When a free-standing (110) film of 5 cation layers cut from zinc blende (F-43m) AlN (indexed with a = 4.4 Å, b = 4.4 Å, c = 4.4 Å, no adsorbates) is calculated with HSE06 on r²SCAN+rVV10 geometries (remark: not checked against measurements), the surface energy (mean of both faces) is 2.46 J/m2, the energy relative to the bulk wurtzite (P63mc) phase is 878.2 meV per cation, the energy of the crystal that it was cut from relative to the bulk wurtzite (P63mc) phase is 51.5 meV per cation and the magnitude of the difference between its faces' vacuum levels is 0.00 eV.